compound, case, functional, remark, result
amorphous Al₂O₃ surface with 7.2 OH nm⁻², "etch step *Al + *OH + HF(g) → *Al-F + H2O(g) (HF turning OH into H2O), 1.11 nm^2 surface supercell", HSE06-D3(BJ)//r²SCAN+rVV10, "not checked against measurements; a better way to the gas may need less; one patch of a glass that a learned potential made; other bonds change too; the surface is metastable, as it has a lower form", desorption energy of the gaseous product 0.68 eV
bare Ta(110) substrate, "ordered monolayer of the phosphonic acid C2H7O3P (R-PO(OH)2 → RPO3H* + ½ H2, R = ethyl), 5.21 molecules/nm², 2 per cell", r²SCAN+rVV10 on rev-vdW-DF2 geometries, not checked against measurements, "reaction energy per molecule (from the uncoated surface and the gas, negative if favourable) -3.29 eV; work function of the uncoated surface 5.00 eV"